Simulation summary

Calculations on the [TiO(C₄H₆O₆)(H₂O)₄]2+ cation in aqueous media (octahedral, singlet, ligand bound by 1 carboxyl O, protonated at alcohol O ×2 and carboxyl O ×2; ligand, in any protonation state: L-tartrate) with ωB97M-V/SMD//B3LYP-D4 with 12 explicit outer waters yield a total intrinsic atomic orbital (IAO) charge on the outer waters of 0.67 e.
With RPBE//rev-vdW-DF2, we obtain for SiCl* → Cl* + Si* on Co(0001) (remark: not checked against measurements) a ΔE_rxn (species adsorbed separately) of 0.31 eV.
Calculations on N at the (21-31) twin boundary in hcp Ru (interstitial, 1.07 solute atoms per nm²) with LAK + Landauer transport (remark: the same calculation in r2SCAN missed its lab check on pure metals' clean boundaries; may not be converged) yield an impurity-induced excess boundary resistance (resistance × area) of 0.043 fΩ m², an ASR (area-specific resistance) of 0.821 fΩ m², a mean reflection coefficient for electrons of 55.5 % and a G/A (Landauer) of 0.6763 ×10¹⁵ S/m².
With LAK, we obtain for an O vacancy in a stack of amorphous ZrO₂ sandwiched between TiN(001) electrodes (2.3 Å from the electrode's outer plane at interface 2, at a site bonded to 1 Ti + 3 Zr, 8.6×10¹³ per cm²) (remark: one site in one model; the defect moves or rebonds away from this site; includes a wider rearrangement of the stack; not checked against measurements) a formation energy with the electron reservoir at the electrode Fermi level and O₂ molecules as the atomic reservoir of 5.50 eV, a ΔE(O at this site → O interstitial inside the metal electrode), negative if downhill of 7.46 eV, an energy change on transferring O from this site to a pre-existing N vacancy in the gate metal (negative if favorable) of 1.01 eV and an energy to move O from this site to the nearer interface (negative if favorable) of 0.51 eV.
With DFT (PBEsol), we obtain for tetragonal (P42/nmc) ZrO2 with Sc on 6.25% of the cation sites and compensating vacancies on 1.56% of the O sites (clamped to the polar phase's (111) plane at -2% biaxial strain, in its own lowest orientation, one quasi-random Zr30Sc2O63 cell) (remark: not checked against measurements) a mean high-frequency relative permittivity of 5.51.
With r²SCAN+rVV10//rev-vdW-DF2, we obtain for Al(CH3CH(CH2)CH3)2(Me-amd) adsorbed on Al-terminated RuAl(100) (Me-amd: N,N'-dimethylacetamidinate) (remark: the same calculation in rev-vdW-DF2 missed its lab check on binding energies) an adsorption free energy in the harmonic approximation at 200 °C and 10 Pa of -0.24 eV, an adsorption free energy in the harmonic approximation at 300 °C and 10 Pa of 0.12 eV and an adsorption free energy in the harmonic approximation at 400 °C and 10 Pa of 0.46 eV.
Calculations on interstitial H in amorphous InGaZnO4 of low density (5.53 g/cm³) (168-atom sample no. 7, Fermi level at the conduction band minimum, against ½H2) with HSE06 hybrid DFT (remark: a learned potential made the glass; not checked against measurements) yield an E_f at the most stable site (q = +1) of -0.98 eV and a formation energy at the most stable site in charge state -1 (hydride only at charge -1) of 0.09 eV.
Calculations on a free-standing 0.68 nm thick (110) film of WSi2 (I4/mmm) (3 atomic layers, with 5.6 H atoms/nm² adsorbed in an ordered layer on the top face, 300 K, current along [1-10]) with r2SCAN meta-GGA (remark: not checked against measurements) yield a conductance per unit width in the ballistic limit (Fermi energy shifted by -0.2 eV) of 5.81 G₀/nm, a conductance per unit width in the ballistic limit (Fermi energy shifted by -0.1 eV) of 5.07 G₀/nm, a conductance per unit width in the ballistic limit (Fermi energy shifted by +0.1 eV) of 2.91 G₀/nm and a conductance per unit width in the ballistic limit (Fermi energy shifted by +0.2 eV) of 3.42 G₀/nm.
Calculations on an S atom (bonded to 4 F) of gaseous sulfur tetrafluoride (SF4) (isolated molecule) with r²SCAN+rVV10 yield a minimum S–F bond length of 1.56 angstrom and a longest S–F bond length of 1.66 angstrom.
With r²SCAN with HSE06 band edges, we obtain for an arsenic dopant on an oxygen site (As_{O}) in hafnium silicate (#141) (remark: such peaks were too low in GaN; this method missed its lab check on levels) an emission peak energy for radiative hole capture in charge state -1 of 3.27 eV.
Calculations on AlBr3 adsorbed on hydroxylated α-Al2O3(0001), with 15.3 bridging OH per nm² (coverage 0.73 per nm², intact) with RPBE-D3//r²SCAN+rVV10 (remark: not checked against measurements; counts from the monomer, though the vapour can be largely dimers) yield an adsorption energy E_ads (negative = exothermic) of -2.56 eV.
Calculations on interstitial N in hexagonal La2O3 (P-3m1) with r²SCAN with HSE06 band edges (remark: a lower state may be missing; r2SCAN misplaces the host's 4f levels; the host's gap may be too narrow) yield an acceptor ionization energy (0/1-) of 2.46 eV and a (0/1-) thermodynamic transition level below the conduction band edge of 2.82 eV.